formula  space group  method  result
Cd<sub>2</sub>Nb<sub>2</sub>O<sub>7</sub> (cadmium pyroniobate)  Ima2  r²SCAN with spin–orbit coupling  spin-orbit-induced spin splitting in the valence band 13 meV; CB spin splitting 0.00 meV
Li<sub>7</sub>N<sub>2</sub>H  R-3m  r²SCAN with spin–orbit coupling  spin-orbit-induced spin splitting in the valence band 0.00 meV; valence-band spin-splitting coefficient α 0.00 eV Å; CB spin splitting 0.00 meV; linear spin-splitting coefficient of the conduction band 0.00 eV Å
LiCoSe2  P-3m1  r²SCAN with spin–orbit coupling  spin-orbit-induced spin splitting in the valence band 0.00 meV; valence-band spin-splitting coefficient α 0.00 eV Å; CB spin splitting 0.00 meV; linear spin-splitting coefficient of the conduction band 0.00 eV Å
Ga<sub>3</sub>Na<sub>4</sub>Ge<sub>3</sub>O<sub>12</sub>Cl sodalite  -  r²SCAN with spin–orbit coupling  spin-orbit-induced spin splitting in the valence band 0.00 meV; CB spin splitting 0.00 meV
VMg<sub>2</sub>N<sub>3</sub>  Cmc2<sub>1</sub>  r²SCAN with spin–orbit coupling  spin-orbit-induced spin splitting in the valence band 0.00 meV; CB spin splitting 0.00 meV
Mn<sub>2</sub>MoP<sub>12</sub>  C2/c  r²SCAN with spin–orbit coupling  spin-orbit-induced spin splitting in the valence band 0.00 meV; valence-band spin-splitting coefficient α 0.00 eV Å; CB spin splitting 0.00 meV; linear spin-splitting coefficient of the conduction band 0.00 eV Å
TaTlSi<sub>3</sub>O<sub>9</sub>  P-6c2  r²SCAN with spin–orbit coupling  spin-orbit-induced spin splitting in the valence band 14 meV; CB spin splitting 32 meV
BaSeF  C2/m  r²SCAN with spin–orbit coupling  spin-orbit-induced spin splitting in the valence band 0.00 meV; valence-band spin-splitting coefficient α 0.00 eV Å; CB spin splitting 0.00 meV; linear spin-splitting coefficient of the conduction band 0.00 eV Å